Simulation summary

α-quartz SiO2(10-10) with 7.6 vicinal silanols per nm², band of the O-H stretch of hydrogen-bonded OH bonded to Hf and Si (the lower in wavenumber of 2 such; one mode per cell) at the reacting site after the step O-H* + HfCl4 → O-HfCl3* + HCl, computational cell 1.3 nm² in area; GGA-PBEsol (remark: not checked against measurements; the product may have lower forms; rough, from few k-points); total in-plane IR intensity per cell (both components added) 2300 km/mol
clean (110) surface of molybdenum, band of the rock of CH3 bonded to N (mixed with the antisymmetric N-C stretch of CH3 bonded to N; the 4th highest in wavenumber of 4 such; one mode per cell) at the reacting site after the step SiMe3(NMe2) → SiMe3* + NMe2*, computational cell 1.1 nm² in area; r²SCAN+rVV10 (remark: not checked against measurements; the product may have lower forms); per-cell infrared absorption intensity for light polarized normal to the surface 0.0 km/mol
β-Si3N4(0001) with no adsorbed species, band of the antisymmetric C-H stretch of CH3 bonded to N (the highest in wavenumber of 3 such; one mode per cell) at the reacting site after the step SiMe3(NMe2) → SiMe3* + NMe2*, computational cell 1.5 nm² in area; rev-vdW-DF2 (remark: not checked against measurements; the product may have lower forms); per-cell infrared absorption intensity for light polarized normal to the surface 0.1 km/mol
(2×1)-reconstructed Si(100) surface with each dimer atom capped by a single H, band of the symmetric N-C stretch of CH3 bonded to N (mixed with the rock of CH3 bonded to N; one mode per cell) at the reacting site after the step Si-H* + Mo(NtBu)2(NMe2)2 → Si-Mo(NtBu)2(NMe2)* + HNMe2, computational cell 1.2 nm² in area; r²SCAN+rVV10 (remark: not checked against measurements; the product may have lower forms); per-cell infrared absorption intensity for light polarized normal to the surface 3.7 km/mol
clean (111) surface of rhodium, band of the antisymmetric Rh-N stretch of NH bonded to N and two Rh (one mode per cell) at the reacting site after the step N2H4 → NHNH2* + H* (N2H4 dissociates at a bond to H), computational cell 1.0 nm² in area; r²SCAN+rVV10 (remark: not checked against measurements; the product may have lower forms); per-cell infrared absorption intensity for light polarized normal to the surface 0.0 km/mol
amorphous InGaZnO4 with 6.9 OH per nm², band of the symmetric C-H stretch of CH2 bonded to C and N (2 modes per cell) at the reacting site before the step O-H* + O-SiH2(NEt2)* → (O)2SiH2* + HNEt2 (earlier: SiH2(NEt2)2 binds at O-H and loses NEt2 as HNEt2), 1.2 nm² cell; GGA-PBEsol (remark: not checked against measurements; one small patch, and a learned potential made the glass; rough, from few k-points); total in-plane IR intensity per cell (both components added) 47 km/mol
clean (0001) surface of ruthenium, band of the rock of CH2 bonded to C and two Ru (mixed with the twist of CH2 bonded to C and two Ru; wag of CH2 bonded to C and two Ru; the 2nd highest in wavenumber of 3 such; one mode per cell) at the reacting site after the step Et* → CH2=CH2* + H* (earlier: Et is adsorbed alone), computational cell 1.0 nm² in area; GGA-PBEsol (remark: not checked against measurements; the product may have lower forms); per-cell infrared absorption intensity for light polarized normal to the surface 0.0 km/mol
(-111) facet of monoclinic HfO2 hydroxylated to 2.3 terminal and 2.3 bridging OH sites per nm², band of the bend of OH bonded to two Hf (the highest in wavenumber of 4 such; one mode per cell) at the reacting site after the step O-H* + SiH3(NSi2H6) → O-SiH3* + disilazane, computational cell 1.3 nm² in area; r²SCAN+rVV10 (remark: not checked against measurements; the product may have lower forms); per-cell infrared absorption intensity for light polarized normal to the surface 1.7 km/mol
(2×1)-reconstructed Ge(100) surface with each dimer atom capped by a single H, band of the C-H stretch of CH2 bonded to C and N (the higher in wavenumber of 2 such; one mode per cell) at the reacting site after the step Ge-H* + Hf(NEtMe)4 → Ge-NEtMe* + HfH(NEtMe)3, computational cell 1.3 nm² in area; GGA-PBEsol (remark: not checked against measurements; the product may have lower forms; rough, from few k-points); total in-plane IR intensity per cell (both components added) 14 km/mol
saturated AlN(10-10) with one Al–OH bond per topmost Al and one N–H bond per topmost N, band of the antisymmetric Hf-N stretch of N bonded to two C and Hf (mixed with the rock of CH3 bonded to N; skeletal bend at N bonded to two C and Hf; 2 modes per cell) at the reacting site after the step O-H* + Hf(NMe2)4 → O-Hf(NMe2)3* + HNMe2, computational cell 0.9 nm² in area; GGA-PBEsol (remark: not checked against measurements; the product may have lower forms); per-cell infrared absorption intensity for light polarized normal to the surface 2.3 km/mol
bare GaAs(110), band of the rock of CH3 bonded to N (the lower in wavenumber of 2 such; 3 modes per cell) at the reacting site after the step SiMe3(NMe2) → SiMe3* + NMe2*, 1.4 nm² cell; GGA-PBEsol (remark: not checked against measurements; the product may have lower forms; rough, from few k-points); total in-plane IR intensity per cell (both components added) 16 km/mol
clean (111) surface of aluminum, band of the skeletal bend at N bonded to two Al and two C (mixed with the symmetric Al-N stretch of N bonded to two Al and two C; one mode per cell) at the reacting site before the step SiMe3* → SiMe2* + Me* (earlier: SiMe3(NMe2) dissociates at its bond to NMe2), computational cell 1.1 nm² in area; r²SCAN+rVV10 (remark: not checked against measurements); per-cell infrared absorption intensity for light polarized normal to the surface 4.1 km/mol